DFT results

formula; case; functional; remark; E(substitutional H) − E(most stable H state there) [eV]; relative stability of the H interstitial (energy above the lowest-energy H state there) [eV]
in-plane diffusion of H in the Σ = 7 (321)[1̄11] symmetric tilt grain boundary of Ir (fcc); -; DFT-r2SCAN; this method missed its lab check; 0.86; 0.00
H diffusion along the coincidence interface of Mo(110) with N-terminated wurtzite AlN(000-1); near-coincidence 6:5 cell, rotated through 19.5°, AlN layer under 1.4% and -0.6% in-plane strain; DFT-PBEsol; "the same calculation in r2SCAN missed its lab check; an idealized interface"; 0.36; 0.00